GGA-PBEsol run on In5Al3As8 (R3m), Si substituting for As (site 3 of 8), 1 in 24 (remark: doubtful: it relaxed to a cell whose proportions differ from the given one's by over 8%) finished: ΔE_sub = 1.7 eV